Simulation summary

According to phonons alone in r2SCAN, at 300 K, orthorhombic Cr2MoC (Cmcm, #63) has an electron MFP at room temperature (r²SCAN, incl. SOC correction if any) of 2.5 nm and a phonon-limited electrical resistivity at room temperature of 47.24 μΩ cm.
According to phonons alone in r2SCAN, at 300 K, orthorhombic ZrSc2N2 (Immm, #71) has an electron MFP at room temperature (r²SCAN, incl. SOC correction if any) of 5.1 nm and a resistivity due to phonon scattering at room temperature, calculated with the r2SCAN functional and any correction for spin-orbit interaction of 27.55 μΩ cm.